Within r²SCAN+rVV10, a surface Zr atom (bonded to 5 O, and to S of the adsorbate; 0.8 Å below the adsorbate-free surface's top heavy atom) beside reacted EtSH (split into C2H5S (on Zr) and H (on O)) on clean m-ZrO2(001) (surface coverage 0.93 nm⁻²) (remark: the surface is metastable, as it has a lower form; other products may be lower) is found to have a Zr-O bond length (min) of 2.03 Å, a longest Zr-O bond distance of 2.31 Å and a distance from surface Zr to the bonded S atom of the adsorbate of 2.68 Å.